Formula & Case & Method & Remark & Result \\
\hline
bare Ru(0001) slab & reaction TiCl4 → TiCl3* + Cl* at a full inhibitor layer of acetic acid (bound by AcOH → C2H3O2* + ½ H2; 7.6 per nm²), less one molecule per cell,, 10 Pa gas pressure, 1.57 nm² cell & transition-state theory on optB88-vdW//r²SCAN+rVV10 & not checked against measurements; from a constrained structure, not a true saddle; includes a rearrangement of the surface; the product can fall back, so it assumes a further step that takes 1 s; the top may be a constrained point on the way into the layer; with estimated vibrations & log10 of the net turnover frequency in s⁻¹ at 150 °C, neglecting competing reactions -5.3; log10 of the net turnover frequency in s⁻¹ at 250 °C, neglecting competing reactions -6.7; log10 of the net turnover frequency in s⁻¹ at 350 °C, neglecting competing reactions -7.7 \\
bare W(110) slab & reaction Ta(NtBu)(NMe2)3 → Ta(NMe2)3* + NtBu* (Ta(NtBu)(NMe2)3 = (tert-butylimido)tris(dimethylamido)tantalum), 10 Pa gas pressure, 1.13 nm² cell & transition-state theory on optB88-vdW//r²SCAN+rVV10 & r2SCAN+rVV10 missed its lab check on sticking probabilities; crowded by its periodic images; with estimated vibrations & log10 of the net turnover frequency in s⁻¹ at 150 °C, neglecting competing reactions 3.4; log10 of the net turnover frequency in s⁻¹ at 250 °C, neglecting competing reactions 4.0; log10 of the net turnover frequency in s⁻¹ at 350 °C, neglecting competing reactions 4.0; log10 of the net turnover frequency in s⁻¹ at 450 °C, neglecting competing reactions 4.0 \\
bare Cu(111) & reaction CoCp2 → Co(C5H5)* + C5H5* (CoCp2 = bis(cyclopentadienyl)cobalt) at a full inhibitor layer of acetylacetone (enol) (bound by Hacac → C5H7O2* + ½ H2; 2.7 per nm²), 1.48 nm² cell, gas at 10 Pa & transition-state theory on optB88-vdW//r²SCAN+rVV10 & not checked against measurements; a spectator ligand has slipped on or left its metal; from a constrained structure, not a true saddle; the inhibitors move aside, over an unknown barrier; the product can fall back, so it assumes a further step that takes 1 s; with estimated vibrations & log10 of the net turnover frequency in s⁻¹ at 150 °C, neglecting competing reactions -11.5; log10 of the net turnover frequency in s⁻¹ at 250 °C, neglecting competing reactions -11.4; log10 of the net turnover frequency in s⁻¹ at 350 °C, neglecting competing reactions -11.9 \\
clean TiN(100) & reaction TiCl4 → TiCl3* + Cl* at a full inhibitor layer of butanethiol (bound by BuSH → C4H9S* + ½ H2; 5.6 per nm²), 10 Pa gas pressure, 1.78 nm² cell & transition-state theory on r²SCAN+rVV10 & not checked against measurements; from a constrained structure, not a true saddle; other bonds change too; the inhibitors move aside, over an unknown barrier; the product can fall back, so it assumes a further step that takes 1 s; the reference layer relaxed to a lower form; the top may be a constrained point on the way into the layer; with estimated vibrations & log10 of the net turnover frequency in s⁻¹ at 150 °C, neglecting competing reactions -28.6; log10 of the net turnover frequency in s⁻¹ at 250 °C, neglecting competing reactions -23.2; log10 of the net turnover frequency in s⁻¹ at 350 °C, neglecting competing reactions -20.8 \\
amorphous Si₃N₄ (4.3 NH₂/nm², 4.3 NH/nm²) after the reaction Mo(cht)(CO)₃ → Mo(cht)(CO)₂* + CO & reaction Mo(cht)(CO)2* + H2 → MoH(cht)(CO)2* + H* (with that H on an atom that held the fragment), 10 Pa gas pressure, 1.16 nm² cell & transition-state theory on r²SCAN+rVV10 & not checked against measurements; a lower path may exist; its edge-sharing tetrahedra may be unusually reactive; one patch of a glass that a learned potential made; other bonds change too; the adsorbed and transition states count from slightly different forms of the surface; the product can fall back, so it assumes a further step that takes 1 s; the reference surface relaxed to a lower form; the slab has a lower form; with estimated vibrations & log10 of the net turnover frequency in s⁻¹ at 150 °C, neglecting competing reactions -17.8; log10 of the net turnover frequency in s⁻¹ at 250 °C, neglecting competing reactions -16.5; log10 of the net turnover frequency in s⁻¹ at 350 °C, neglecting competing reactions -15.6; log10 of the net turnover frequency in s⁻¹ at 450 °C, neglecting competing reactions -14.9 \\
non-crystalline HfO₂ with 6.7 surface OH groups per square nanometer & reaction [C6H13S]* + HfCp(NMe2)3 → NMe2* + [C6H13S]Hf(C5H5)(NMe2)2 (HfCp(NMe2)3 = (cyclopentadienyl)tris(dimethylamido)hafnium) at a full inhibitor layer of hexanethiol (bound by HexSH + OH* → C6H13S* + H2O; 4.2 per nm²), less one molecule per cell,, 10 Pa gas pressure, 1.19 nm² cell & transition-state theory on rev-vdW-DF2//r²SCAN+rVV10 & not checked against measurements; from a constrained structure, not a true saddle; one patch of a glass that a learned potential made; with estimated vibrations & log10 of the net turnover frequency in s⁻¹ at 150 °C, neglecting competing reactions -20.3; log10 of the net turnover frequency in s⁻¹ at 250 °C, neglecting competing reactions -17.8; log10 of the net turnover frequency in s⁻¹ at 350 °C, neglecting competing reactions -16.1 \\
bare Mo(110) slab & reaction Mo(CO)6 → Mo(CO)5* + CO* at a full inhibitor layer of C6H6 (bound by C6H6 → C6H5* + ½ H2; 2.6 per nm²), less one molecule per cell,, 10 Pa gas pressure, 1.54 nm² cell & transition-state theory on r²SCAN+rVV10 & not checked against measurements; no saddle was found; the product can fall back, so it assumes a further step that takes 1 s; the products lie above the transition state; with estimated vibrations & log10 of the net turnover frequency in s⁻¹ at 150 °C, neglecting competing reactions -1.5; log10 of the net turnover frequency in s⁻¹ at 250 °C, neglecting competing reactions -1.2; log10 of the net turnover frequency in s⁻¹ at 350 °C, neglecting competing reactions -1.0 \\
methylated amorphous SiO₂ with 2.8 Si-CH₃/nm² and 1.4 OH/nm² (model of SiOCH) & reaction O-H* + Ru(tmm)(CO)3 → O-Ru(CO)3(tmm·H)* (Ru(tmm)(CO)3 = tricarbonyl(trimethylenemethane)ruthenium), 10 Pa gas pressure, 1.45 nm² cell & transition-state theory on optB88-vdW//r²SCAN+rVV10 & r2SCAN+rVV10 missed its lab check on sticking probabilities; one patch of a glass that a learned potential made; the product can fall back, so it assumes a further step that takes 1 s; the saddle may be that of another motion; the slab may have a lower form & log10 of the net turnover frequency in s⁻¹ at 150 °C, neglecting competing reactions -4.0; log10 of the net turnover frequency in s⁻¹ at 250 °C, neglecting competing reactions -5.0; log10 of the net turnover frequency in s⁻¹ at 350 °C, neglecting competing reactions -6.4; log10 of the net turnover frequency in s⁻¹ at 450 °C, neglecting competing reactions -7.4 \\
non-crystalline Al₂O₃ with 7.2 surface OH groups per square nanometer & reaction SiHCl3 → SiHCl2* + Cl*, 10 Pa gas pressure, 1.11 nm² cell & transition-state theory on optB88-vdW//r²SCAN+rVV10 & r2SCAN+rVV10 missed its lab check on sticking probabilities; a product has no bond to the surface, and might desorb; includes a surface proton's move; one patch of a glass that a learned potential made; other bonds change too; the product can fall back, so it assumes a further step that takes 1 s; the slab has a lower form; with estimated vibrations & log10 of the net turnover frequency in s⁻¹ at 150 °C, neglecting competing reactions -1.8; log10 of the net turnover frequency in s⁻¹ at 250 °C, neglecting competing reactions -4.1; log10 of the net turnover frequency in s⁻¹ at 350 °C, neglecting competing reactions -5.6; log10 of the net turnover frequency in s⁻¹ at 450 °C, neglecting competing reactions -6.7 \\
amorphous WO₃ slab with a surface OH density of 4.1 per nm², modeling the native oxide on tungsten & reaction O-H* + Ru(EtCp)2 → O-Ru(EtCp)* + EtCpH (Ru(EtCp)2 = bis(ethylcyclopentadienyl)ruthenium) at a full inhibitor layer of trimethoxy(propyl)silane (bound by Si(nPr)(OMe)3 + H* → SiC5H13O2* + CH4O; 2.0 per nm²), less one molecule per cell,, 10 Pa gas pressure, 1.46 nm² cell & transition-state theory on optB88-vdW//r²SCAN+rVV10 & not checked against measurements; from a constrained structure, not a true saddle; one patch of a glass that a learned potential made; with estimated vibrations & log10 of the net turnover frequency in s⁻¹ at 150 °C, neglecting competing reactions -4.8; log10 of the net turnover frequency in s⁻¹ at 250 °C, neglecting competing reactions -2.0; log10 of the net turnover frequency in s⁻¹ at 350 °C, neglecting competing reactions -0.9 \\
H-terminated Si(100)-(2×1), one H per surface dimer atom & reaction Si-H* + TiBr4 → Si-TiBr3* + HBr, 10 Pa gas pressure, 1.18 nm² cell & transition-state theory on r²SCAN+rVV10 & this method missed its lab check on sticking probabilities; with estimated vibrations & log10 of the net turnover frequency in s⁻¹ at 150 °C, neglecting competing reactions -16.0; log10 of the net turnover frequency in s⁻¹ at 250 °C, neglecting competing reactions -13.1; log10 of the net turnover frequency in s⁻¹ at 350 °C, neglecting competing reactions -11.1; log10 of the net turnover frequency in s⁻¹ at 450 °C, neglecting competing reactions -9.6 \\
native copper oxide modeled as Cu₂O(100) with 5.6 bridging OH nm⁻² & reaction [C2H3O2]* + HfCl4 → Cl* + [C2H3O2]HfCl3* at a full inhibitor layer of acetic acid (bound by AcOH + OH* → C2H3O2* + H2O; 5.6 per nm²), less one molecule per cell,, 10 Pa gas pressure, 1.43 nm² cell & transition-state theory on rev-vdW-DF2//r²SCAN+rVV10 & not checked against measurements; the product can fall back, so it assumes a further step that takes 1 s; with estimated vibrations & log10 of the net turnover frequency in s⁻¹ at 150 °C, neglecting competing reactions -5.3; log10 of the net turnover frequency in s⁻¹ at 250 °C, neglecting competing reactions -4.6; log10 of the net turnover frequency in s⁻¹ at 350 °C, neglecting competing reactions -5.8 \\
pristine C54-TiSi₂(001) & reaction Hf(NMe2)4 → C8H23HfN4* + H* (by C-H scission; Hf(NMe2)4 = tetrakis(dimethylamido)hafnium) at a full inhibitor layer of butanethiol (bound by BuSH → C4H9S* + H*; 5.1 per nm²), less one molecule per cell,, 10 Pa gas pressure, 1.57 nm² cell & transition-state theory on rev-vdW-DF2//r²SCAN+rVV10 & not checked against measurements; a product has no bond to the surface, and might desorb; an unconfirmed saddle; assumes that the H is carried off; the slab has a lower form; with estimated vibrations & log10 of the net turnover frequency in s⁻¹ at 150 °C, neglecting competing reactions -26.9; log10 of the net turnover frequency in s⁻¹ at 250 °C, neglecting competing reactions -23.2; log10 of the net turnover frequency in s⁻¹ at 350 °C, neglecting competing reactions -20.6 \\
non-crystalline TiO₂ with 4.1 surface OH groups per square nanometer & reaction [C4H9O3P]H* + MoCl5 → [C4H9O3P]MoCl4* + HCl at a full inhibitor layer of butylphosphonic acid (bound by BuPO3H2 + OH* → PC4H10O3* + H2O; 3.4 per nm²), less one molecule per cell,, 10 Pa gas pressure, 1.46 nm² cell & transition-state theory on rev-vdW-DF2//r²SCAN+rVV10 & not checked against measurements; from a constrained structure, not a true saddle; one patch of a glass that a learned potential made; the products lie above the transition state; the reference layer relaxed to a lower form; with estimated vibrations & log10 of the net turnover frequency in s⁻¹ at 250 °C, neglecting competing reactions 3.3; log10 of the net turnover frequency in s⁻¹ at 400 °C, neglecting competing reactions 2.2; log10 of the net turnover frequency in s⁻¹ at 550 °C, neglecting competing reactions 1.6 \\
non-crystalline InGaZnO₄ with 6.9 surface OH groups per square nanometer & reaction aniline → NHPh* + H* (by N-H scission), 10 Pa gas pressure, 1.16 nm² cell & transition-state theory on rev-vdW-DF2//r²SCAN+rVV10 & this method missed its lab check on sticking probabilities; one patch of a glass that a learned potential made; the product can fall back, so it assumes a further step that takes 1 s; the slab has a lower form; with estimated vibrations & log10 of the net turnover frequency in s⁻¹ at 150 °C, neglecting competing reactions -1.6; log10 of the net turnover frequency in s⁻¹ at 250 °C, neglecting competing reactions -4.0; log10 of the net turnover frequency in s⁻¹ at 350 °C, neglecting competing reactions -5.6; log10 of the net turnover frequency in s⁻¹ at 450 °C, neglecting competing reactions -6.7 \\
bare Co(0001) slab & reaction [C6H5N]H* + MoO2Cl2 → [C6H5N]MoOCl2(OH)* at a full inhibitor layer of aniline (bound by aniline → C6H6N* + ½ H2; 2.0 per nm²), less one molecule per cell,, 10 Pa gas pressure, 1.47 nm² cell & transition-state theory on optB88-vdW//r²SCAN+rVV10 & not checked against measurements; a higher saddle may lie on the way; an upper limit; other bonds change too; with estimated vibrations & log10 of the net turnover frequency in s⁻¹ at 250 °C, neglecting competing reactions 4.2; log10 of the net turnover frequency in s⁻¹ at 400 °C, neglecting competing reactions 4.2; log10 of the net turnover frequency in s⁻¹ at 550 °C, neglecting competing reactions 3.9 \\